Calculated properties

Ca$_2$ZrO$_4$ (Pbam), calcium-site lithium (LiCa), optimal growth conditions for forming the defect / r²SCAN with HSE06 band edges (remark: further charges may be stable) / defect formation energy with E$_F$ halfway between the VBM and CBM 0.19 eV
Ge(SO3)2 (P21/c), Al on Ge's site, in the growth that favours it most / r²SCAN with HSE06 band edges (remark: further charges may be stable) / defect formation energy with E$_F$ halfway between the VBM and CBM 1.02 eV
LaBiCu$_2$O$_2$Se$_2$ (P4mm), hydrogen interstitial defect (H$_{i}$), optimal growth conditions for forming the defect / r²SCAN with HSE06 band edges / defect formation energy with E$_F$ halfway between the VBM and CBM 1.16 eV
AgGaSiS$_4$ (I$\bar{4}$), missing silver atom (VAg), optimal growth conditions for forming the defect / r²SCAN with HSE06 band edges (remark: further charges may be stable) / defect formation energy with E$_F$ halfway between the VBM and CBM -0.24 eV
monoclinic Bi$_4$Ti$_3$O$_{12}$, native oxygen interstitial (O$_{i}$), optimal growth conditions for forming the defect / r²SCAN with HSE06 band edges (remark: further charges may be stable) / defect formation energy with E$_F$ halfway between the VBM and CBM 1.82 eV
barium tetragermanate-type BaSi$_4$O$_9$ (P321), silicon-site phosphorus (PSi), 6g site at (0.15, 0.66, 0.41), under growth conditions most favorable to the defect / r²SCAN with HSE06 band edges / defect formation energy with E$_F$ halfway between the VBM and CBM 0.85 eV
Mg3(BO3)2 (Pnnm), Al on Mg's site, site 2a at 0 0 0, in the growth that favours it most / r²SCAN with HSE06 band edges (remark: further charges may be stable) / defect formation energy with E$_F$ halfway between the VBM and CBM 0.29 eV
MgIn$_2$S$_4$ (Fd$\bar{3}$m), magnesium-site aluminum (AlMg), optimal growth conditions for forming the defect / r²SCAN with HSE06 band edges / defect formation energy with E$_F$ halfway between the VBM and CBM -0.46 eV
C12H6Li2O4 (P21/c), C vacancy, site 4e at 0.45 0.23 0.12, in equilibrium with the phases into which the crystal would decompose / r²SCAN+rVV10 with HSE06 band edges / defect formation energy with E$_F$ halfway between the VBM and CBM 0.62 eV
K6Na3GaSb4 (P63/mmc), Mg on Ga's site, in the growth that favours it most / r²SCAN+rVV10 with HSE06 band edges (remark: further charges may be stable) / defect formation energy with E$_F$ halfway between the VBM and CBM 0.50 eV
Ag5SbS4 (Cmc21), Ag vacancy, site 8b at 0.19 0.06 0.35, in the growth that favours it most / r²SCAN with HSE06 band edges / defect formation energy with E$_F$ halfway between the VBM and CBM 0.03 eV
La$_3$CuSiS$_7$ (P6$_3$), missing copper atom (VCu), optimal growth conditions for forming the defect / r²SCAN with HSE06 band edges (remark: further charges may be stable) / defect formation energy with E$_F$ halfway between the VBM and CBM -0.01 eV
polar orthorhombic ZrO$_2$, zirconium-site silver (AgZr), optimal growth conditions for forming the defect / r²SCAN with HSE06 band edges / defect formation energy with E$_F$ halfway between the VBM and CBM 1.74 eV
SmOF (R-3m), Zr on Sm's site, in the growth that favours it most / r²SCAN with HSE06 band edges / defect formation energy with E$_F$ halfway between the VBM and CBM -0.73 eV
Y(SeO3)F (P21/m), F on O's site, site 2e at 0.08 0.25 0.48, in the growth that favours it most / r²SCAN with HSE06 band edges / defect formation energy with E$_F$ halfway between the VBM and CBM 1.40 eV
LaSb$_5$O$_{12}$ (R$\bar{3}$m), oxygen-site sulfur (SO), Wyckoff position 18h (0.13, 0.87, 0.72), at the chemical potential limit most favourable to the defect / r²SCAN with HSE06 band edges (remark: further charges may be stable) / defect formation energy with E$_F$ halfway between the VBM and CBM 1.57 eV
2H-GaSb, native gallium interstitial (Ga$_{i}$), optimal growth conditions for forming the defect / r²SCAN+rVV10 with HSE06 band edges (remark: further charges may be stable) / defect formation energy with E$_F$ halfway between the VBM and CBM 1.53 eV
ordered Ba$_{1.5}$Ca$_{0.5}$Si (Ibam), native barium interstitial (Ba$_{i}$), optimal growth conditions for forming the defect / r²SCAN with HSE06 band edges (remark: further charges may be stable) / defect formation energy with E$_F$ halfway between the VBM and CBM 0.66 eV
xenotime-type HoAsO$_4$, holmium-site cerium (CeHo), optimal growth conditions for forming the defect / r²SCAN with HSE06 band edges / defect formation energy with E$_F$ halfway between the VBM and CBM 0.13 eV
Bi10O12(SeO4)3 (C2), interstitial Bi, in equilibrium with the phases into which the crystal would decompose / r²SCAN with HSE06 band edges / defect formation energy with E$_F$ halfway between the VBM and CBM 3.12 eV
orthorhombic AgGaS$_2$, gallium-site cobalt (CoGa), optimal growth conditions for forming the defect / r²SCAN with HSE06 band edges / defect formation energy with E$_F$ halfway between the VBM and CBM 0.48 eV
K$_2$AgAs$_3$Se$_6$ (P2$_1$/c), missing arsenic atom (VAs), Wyckoff 4e, fractional coordinates (0.39, 0.17, 0.51), defect formation energy minimized over allowed chemical potentials / r²SCAN+rVV10 with HSE06 band edges (remark: further charges may be stable) / defect formation energy with E$_F$ halfway between the VBM and CBM 0.74 eV
RbSbS$_2$ (P$\bar{1}$), antimony-site tellurium (TeSb), 2i, frac. coords. 0.28 0.99 0.59, growth conditions minimizing the defect's E$_{form}$ / r²SCAN+rVV10 with HSE06 band edges (remark: further charges may be stable) / defect formation energy with E$_F$ halfway between the VBM and CBM 0.48 eV
Zn2Sn2As3P (C2), interstitial H, in the growth that favours it most / r²SCAN+rVV10 with HSE06 band edges / defect formation energy with E$_F$ halfway between the VBM and CBM 1.50 eV